Calculated properties

crystal  symmetry  theory  result
La2WO6  C2/c, monoclinic  r2SCAN meta-GGA  crystallographic density Dx 7.00 g/cm³; decomposition energy (negative if stable) -42 meV atom⁻¹; cohesive energy (E_coh) 6.93 eV/atom
Sb2Si15As16S15  P1, triclinic  rev-vdW-DF2  crystallographic density Dx 3.43 g/cm³; decomposition energy (negative if stable) 116 meV atom⁻¹